DFT (r2SCAN) gives Tl2Pb7S10 [P-3m1] an energy of formation of -0.53 eV per atom.